PBEsol run on titanium at the (001) twist boundary (Σ5) of fcc rhodium, 1.38 at/nm² of solute (remark: the same calculation in r2SCAN missed its lab check) finished: segregation energy from its most stable site in bulk Rh (negative if bound) (most stable site) = -0.16 eV
r2SCAN+rVV10 run on Pt single atom + V_S(top) + V_S(bottom), nearest pair, in free-standing 1T-PtS2 monolayer (remark: this method missed its lab check; the empty opening is metastable) finished: binding energy (at its deepest site, against the free atom, positive if bound) = 5.92 eV, energy relative to the free atom (at the transition state for passing through) = -3.61 eV, energy relative to bulk Pt (at its deepest site) = 0.19 eV, energy relative to bulk Pt (at the transition state for passing through) = 2.50 eV, energy relative to an adatom on the pristine sheet (at its deepest site) = -2.39 eV, energy relative to an adatom on the pristine sheet (at the transition state for passing through) = -0.08 eV
ωB97M-V/SMD//B3LYP-D4 run on the first transition state in the aqueous cleavage of the Si-N bond of Si(NH2)3-NHSi(OH)3 (a cluster model of silicon nitride) by F⁻, 3 further explicit waters, etchant at 1 mol/L, associative path; at this point: Si-F forms finished: Si-N Wiberg bond order (bond to the leaving group) = 0.73, intrinsic atomic orbital charge on the central Si = 1.73 e, intrinsic atomic orbital charge on the leaving N = -1.21 e, Si-F Wiberg bond order (forming bond) = 0.18
HSE06 ΔSCF on r2SCAN+rVV10 geometries run on SiO2(101) (α-cristobalite, single SiOH: 4.9 nm⁻²), C atom (in C8H26N4Zr; bonded to 3 H and N; one of 8 alike) of reacted Zr(NMe2)4 (turned into C8H26N4Zr (with H2 from the slab, on O)), surface coverage 0.61 nm⁻² (remark: not checked against measurements; other products may be lower) finished: core-level C 1s binding-energy shift (relative to C bonded to 3 H and N in gaseous Zr(NMe2)4) = 0.40 eV
PBEsol run on titanium monosilicide (TiSi) (Pnma), titanium atoms randomly occupying silicon lattice sites, 3.1 defects per 100 lattice sites, i.e. 6% of the Si sublattice (remark: run without spin, though such a defect may be magnetic) finished: density of states at the Fermi level = 0.53 states/(eV atom)
ωB97X-D3(BJ) run on gaseous TaCl4(StBu), name: (tert-butanethiolato)tetrachlorotantalum finished: largest Cl-Ta-S angle = 117 degrees
r2SCAN+rVV10 run on wurtzite GaN with Be on 12.5% of the cation sites and compensating vacancies on 4.17% of the N sites, stress-free, one quasi-random Ga42Be6N46 cell, lowest unconstrained path found for polarization reversal in 48 formula units (remark: not checked against measurements) finished: switching barrier = 98.6 meV per formula unit
PBEsol on r2SCAN+rVV10 geometries run on short-circuited SrRuO3/BaTiO3/SrRuO3 (001) capacitor with a tetragonal P4mm film and SrO-terminated electrodes, abrupt interfaces, cubic-phase perovskite SrRuO3 strained to match a single-domain, TiO2-terminated film of 25 cation planes (remark: not checked against measurements; a band edge is near the Fermi level in r2SCAN+rVV10, so carriers may spill into the film) finished: out-of-plane electric field in the film (negative if it opposes the polarization) = -1.7 MV/cm